Compound	Case	Theory	Shortest V-Br distance (center to ligand) [Å]	Longest V-Br distance (center to ligand) [Å]	Smallest Br-V-Br angle [degrees]	Largest Br-V-Br angle [degrees]
gaseous VBr3	name: vanadium tribromide	ωB97X-D3(BJ)	2.292	2.300	117	122